DFT results

| formula | system | method | remark | result |
|---|---|---|---|---|
| amorphous InGaZnO_x (In/Ga/Zn molar ratio 2/1/1) | In atom (bonded to 5 O; 3.89 Å from the defect) at an O vacancy holding two H (charge 0; as two H on metals; the missing O was bonded to 1 In, 2 Ga and 1 Zn; nearest metals Ga at 1.7 Å, Zn at 1.8 Å, In at 2.2 Å, Ga at 3.1 Å and In at 3.7 Å) | r2SCAN | such values missed their lab check, which had only other elements; a learned potential made the glass | C_Q (e²qQ/h) of ¹¹⁵In -192 MHz; ηQ 0.37 |
| amorphous In-Zn oxide (In:Zn = 5:1) | O atom (bonded to 4 In at 2.08 to 2.29 Å), defect-free, quenched sample 7 | HSE06 on r²SCAN geometries | such values missed their lab check; a learned potential made the glass | NQCC C_Q for ¹⁷O 2.06 MHz |
| adsorbed platinum cluster of 3 atoms on single-layer MoTe₂ | minimum-energy piled-up or vertical arrangement | r²SCAN+rVV10 | - | shortest intracluster Pt–Pt distance 2.50 angstrom; distance to the nearest surface Te atom 2.50 angstrom; cluster charge by Bader (QTAIM) partitioning -1.00 e; total Hirshfeld spin moment of the cluster 0.0 Bohr magnetons; adhesion energy of the cluster to the support, without cluster relaxation energy (positive = attractive) 5.30 eV |
| aqueous cleavage of the Si-Si bond of SiH(OSiH3)(SiH3)-SiH3 (a cluster model of silicon's native oxide) by F⁻ with NH4⁺ | 3 extra explicit H2O, [preassociated etchant] = 1 M, associative mechanism | PBE0-D3(BJ)/SMD//B3LYP-D4 | this method missed its lab check | G(reactant complex) − G(separated reactants) at 25 °C 20.8 kJ/mol; free-energy difference at 25 °C (first intermediate, an adduct, minus separated reactants) 33.5 kJ/mol; Gibbs free energy change at 25 °C from the separated reactants to the second intermediate, with the bond broken and a new group bonded to the central atom 67.4 kJ/mol; ΔG(separated reactants → TS3) at 25 °C with 2 H transfers in TS3 77.5 kJ/mol; ΔG of the product complex vs. separated reactants (25 °C) -48.7 kJ/mol |